Simulation summary

PBEsol (partly with r2SCAN force constants) + T-matrix and Boltzmann transport run on rutile SnO2 (P42/mnm, No. 136), P_Sn, defects of charge +1 at 1×10²⁰ cm⁻³, no scattering by free electrons or holes, mean over crystal directions (remark: the same calculation in r2SCAN missed its lab check on dopants that give free carriers; the defect's scattering is probably a little low) finished: lattice thermal conductivity at 200 K = 44.2 W/(m K), lattice thermal conductivity at 400 K = 22.2 W/(m K), lattice thermal conductivity at 600 K = 14.9 W/(m K)
GGA-PBEsol run on N on O's site in a stack of amorphous Al2O3 between Mo(110) electrodes with 6.2 more O per nm², 1.0 Å from the electrode's outer plane at interface 1, at a site bonded to 1 Al + 3 Mo, 8.9×10¹³ per cm² (remark: one site in one model; the defect moves or rebonds away from this site) finished: number of Bader electrons that the electrode gains from the defect = -0.14, Bader charge of the N atom = -1.55 e